Calculated properties

According to hybrid DFT (HSE06), polar orthorhombic (Pca21) Hf0.5Zr0.5O2 with N on 1.56% of the anion sites and F on 1.56% of the anion sites (stress-free, one quasi-random Hf16Zr16O62NF cell, single domain, axis 1 the long one and 3 along the polarization as counted from fluorite) (remark: not checked against measurements) has a piezo coefficient d33 of -1.3 pm/V, a piezo coefficient d31 of -3.9 pm/V, a piezo coefficient d32 of -2.0 pm/V, a piezo coefficient d15 of -3.6 pm/V, a piezo coefficient d24 of 6.0 pm/V and a piezoelectric strain coefficient d33,f of a laterally clamped film, along c of -2.99 pm/V.